Simulation summary

LAK run on MnNiP in Pnma, #62 finished: magnetization M = 0.92 μB per atom
r²SCAN run on Li2LaV2O7 in I4/mmm finished: magnetization M = 0.08 μB per atom